DFT results

At the r2SCAN-D4//ωB97X-D3(BJ) level, the gas-phase dissociative ionization e⁻ + HfF2(NMe2) → HfF2⁺ + NMe2 + 2 e⁻ (remark: not checked against measurements) shows a minimum energy thermochemically required for the reaction at 0 K of 11.52 eV.